formula & system & method & remark & result \\
\hline
isolated system of one neutral beryllium atom and one neutral tellurium atom & lowest electronic state found, relative to the separate atoms & scalar-relativistic LDA & not checked against measurements & energy relative to the separated atoms at R = 0.4 Å 846.3 eV; energy relative to the separated atoms at R = 0.45 Å 629.4 eV; energy relative to the separated atoms at R = 0.5 Å 476.8 eV; energy relative to the separated atoms at R = 0.6 Å 279.0 eV; energy relative to the separated atoms at R = 0.7 Å 166.6 eV; energy relative to the separated atoms at R = 0.8 Å 102.7 eV \\
isolated system of one neutral cesium atom and one neutral lanthanum atom & lowest electronic state found, relative to the separate atoms & scalar-relativistic ωB97M-V & not checked against measurements & energy relative to the separated atoms at R = 2.4 Å 2.587 eV; energy relative to the separated atoms at R = 2.6 Å 0.929 eV; energy relative to the separated atoms at R = 2.8 Å 0.135 eV; energy relative to the separated atoms at R = 3 Å -0.236 eV; energy relative to the separated atoms at R = 3.25 Å -0.448 eV \\
isolated system of one neutral argon atom and one neutral technetium atom & lowest electronic state found, relative to the separate atoms & scalar-relativistic CCSD(T) & not checked against measurements & energy relative to the separated atoms at R = 2.2 Å 1.558 eV; energy relative to the separated atoms at R = 2.4 Å 0.898 eV; energy relative to the separated atoms at R = 2.6 Å 0.561 eV; energy relative to the separated atoms at R = 2.8 Å 0.362 eV; energy relative to the separated atoms at R = 3 Å 0.229 eV \\
isolated system of one neutral phosphorus atom and one neutral potassium atom & lowest electronic state found, relative to the separate atoms & scalar-relativistic MP2 & not checked against measurements & energy relative to the separated atoms at R = 0.6 Å 418.7 eV; energy relative to the separated atoms at R = 0.7 Å 276.0 eV; energy relative to the separated atoms at R = 0.8 Å 189.5 eV; energy relative to the separated atoms at R = 0.9 Å 127.9 eV; energy relative to the separated atoms at R = 1 Å 83.16 eV; energy relative to the separated atoms at R = 1.1 Å 53.69 eV \\
isolated system of one neutral argon atom and one neutral nickel atom & lowest electronic state found, relative to the separate atoms & scalar-relativistic Hartree-Fock & not checked against measurements & energy relative to the separated atoms at R = 0.5 Å 971.4 eV; energy relative to the separated atoms at R = 0.6 Å 532.7 eV; energy relative to the separated atoms at R = 0.7 Å 292.1 eV; energy relative to the separated atoms at R = 0.8 Å 169.9 eV; energy relative to the separated atoms at R = 0.9 Å 105.4 eV; energy relative to the separated atoms at R = 1 Å 68.88 eV \\
isolated system of one neutral germanium atom and one neutral cadmium atom & lowest electronic state found, relative to the separate atoms & scalar-relativistic MP2 & not checked against measurements & energy relative to the separated atoms at R = 2.2 Å 0.038 eV; energy relative to the separated atoms at R = 2.4 Å -0.193 eV \\
isolated system of one neutral sodium atom and one neutral chlorine atom & lowest electronic state found, relative to the separate atoms & scalar-relativistic CCSD(T) & not checked against measurements & energy relative to the separated atoms at R = 0.4 Å 907.5 eV; energy relative to the separated atoms at R = 0.45 Å 695.2 eV; energy relative to the separated atoms at R = 0.5 Å 522.8 eV; energy relative to the separated atoms at R = 0.6 Å 291.8 eV; energy relative to the separated atoms at R = 0.7 Å 170.4 eV; energy relative to the separated atoms at R = 0.8 Å 105.1 eV \\
isolated system of one neutral tellurium atom and one neutral thallium atom & lowest electronic state found, relative to the separate atoms & scalar-relativistic CCSD(T) & not checked against measurements; lacks spin-orbit coupling, which matters here & energy relative to the separated atoms at R = 1.2 Å 150.4 eV; energy relative to the separated atoms at R = 1.3 Å 97.32 eV; energy relative to the separated atoms at R = 1.4 Å 63.37 eV; energy relative to the separated atoms at R = 1.5 Å 41.30 eV; energy relative to the separated atoms at R = 1.6 Å 26.71 eV; energy relative to the separated atoms at R = 1.8 Å 10.37 eV \\